Calculated properties

Al₂O₃-covered, cation-terminated In₀.₅Ga₀.₅As(001), O atom (bonded to 3 Al at 1.75 to 1.86 Å; 1.6 Å from the defect's centre; 2.2 Å into the amorphous Al2O3 from the interface) at an O vacancy (charge 0; 1.7 Å into the amorphous Al2O3 from the interface) in a stack by HSE06 ΔSCF (remark: atoms' shifts narrowly missed their lab check; one small model of the interface; the alloy is an ordered stand-in; includes a wider rearrangement of the stack; its carriers may lie in a trap of the stack's own) -> core-level O 1s binding-energy shift (relative to the same atom without the defect) 2.48 eV
amorphous InGaO_x (In/Ga = 2/1), O atom (neighbours Ga at 1.99 Å (which has 5 O), In at 2.15 Å (5 O), In at 2.19 Å (4 O), In at 2.19 Å (3 O); 2.84 Å from the defect) at an O vacancy holding one H (charge -1; as H on metal; the missing O was bonded to 4 In; nearest metals In at 2.0 Å, In at 2.2 Å, In at 2.4 Å, In at 2.6 Å and Ga at 3.4 Å) by HSE06 ΔSCF on r2SCAN geometries (remark: not checked against measurements; a learned potential made the glass; it may ionize in a larger cell; metals trap two of the electrons, and in HSE06 such forms are almost never as stable as charge +1; includes a lasting rearrangement of the glass; without the cell's charged background, about 0.2 eV higher per unit of positive charge) -> core-level O 1s binding-energy shift (relative to its element's mean in the defect-free film) 0.08 eV
amorphous phase of In-Ga-Zn-O with 3:1:1 cation stoichiometry, O atom (neighbours Zn at 1.98 Å (which has 5 O), Zn at 2.08 Å (6 O), In at 2.14 Å (5 O), In at 2.18 Å (5 O)), melt-quench model no. 8, without defects by r2SCAN ΔSCF (remark: not checked against measurements; a learned potential made the glass) -> core-level O 1s binding-energy shift (relative to its element's mean in the defect-free film) -0.31 eV
amorphous phase of In-Ga-Zn-O with 2:3:1 cation stoichiometry, O atom (neighbours Ga at 1.86 Å (which has 5 O), Ga at 1.92 Å (3 O), In at 2.21 Å (6 O); 2.36 Å from the defect) at an O vacancy with one H 2.9 Å away (charge -1; as H on metal; the missing O was bonded to 1 In and 2 Ga; the metals nearest to the vacant site are Ga at 1.4 Å, Ga at 1.6 Å, In at 2.2 Å, Ga at 2.8 Å and Ga at 3.5 Å) by LAK ΔSCF on r2SCAN geometries (remark: not checked against measurements; a learned potential made the glass; metals trap two of the electrons, and in HSE06 such forms are almost never as stable as charge +1; without the cell's charged background, about 0.2 eV higher per unit of positive charge) -> core-level O 1s binding-energy shift (relative to its element's mean in the defect-free film) -0.70 eV
amorphous In-Zn oxide (In:Zn = 1:3), O atom (neighbours Zn at 2.01 Å (which has 4 O), Zn at 2.02 Å (4 O), In at 2.17 Å (5 O), In at 2.36 Å (5 O); 2.58 Å from the defect) at an O vacancy (charge +2; the missing O was bonded to 2 In and 2 Zn; nearest metals In at 2.4 Å, In at 2.5 Å, Zn at 2.5 Å, Zn at 2.9 Å and Zn at 2.9 Å) by r2SCAN ΔSCF (remark: not checked against measurements; a learned potential made the glass; without the cell's charged background, about 0.2 eV higher per unit of positive charge) -> core-level O 1s binding-energy shift (relative to its element's mean in the defect-free film) 0.54 eV
amorphous GaZnO_x (Ga/Zn = 5/1), O atom (of a hydroxyl; neighbours Ga at 1.90 Å (which has 4 O), Ga at 2.01 Å (5 O); H at 1.001 Å; 1.0 Å from the defect) at interstitial H (charge -1; as a hydroxyl; nearest metals Ga at 2.3 Å, Ga at 2.4 Å, Ga at 2.6 Å, Zn at 2.7 Å and Ga at 3.1 Å) by HSE06 ΔSCF on r2SCAN geometries (remark: a learned potential made the glass; metals trap two of the electrons; without the cell's charged background, about 0.2 eV higher per unit of positive charge) -> core-level O 1s binding-energy shift (relative to its element's mean in the defect-free film) 0.68 eV
a-HfO₂/a-InGa₃Zn₂O₈ stack, O atom (bonded to 1 Zn at 1.98 Å and 2 Hf at 1.98 to 2.08 Å; 2.8 Å from the defect's centre; 1.0 Å into the amorphous HfO2 from the interface) at an O vacancy with added 2 F (charge 0; 1.4 Å into the amorphous InGa3Zn2O8 from the interface) in a stack by HSE06 ΔSCF (remark: atoms' shifts narrowly missed their lab check; one small model of the interface; includes a wider rearrangement of the stack) -> core-level O 1s binding-energy shift (relative to the mean line inside the amorphous HfO2 without the defect) 0.01 eV
m-HfO₂(010) between Mo(110) electrodes, O atom (bonded to 1 Al at 1.93 Å, 2 Hf at 2.10 to 2.16 Å and 1 Mo at 2.33 Å; bonded to the added Al; 1.6 Å into the monoclinic HfO2(010) from the electrode's outer plane) at Al on Mo's site (in the electrode's outer plane) in a stack by PBEsol ΔSCF on r2SCAN geometries (remark: atoms' shifts narrowly missed their lab check; one small model of the interface; the shift's zero is unsure by a few tenths of an eV) -> core-level O 1s binding-energy shift (relative to the mean line 3 to 5.5 Å from the metal in the monoclinic HfO2(010) without the defect) -0.09 eV, initial-state part of the O 1s shift (relative to the mean line 3 to 5.5 Å from the metal in the monoclinic HfO2(010) without the defect) 0.44 eV, final-state (screening) part of the O 1s shift (relative to the mean line 3 to 5.5 Å from the metal in the monoclinic HfO2(010) without the defect) -0.53 eV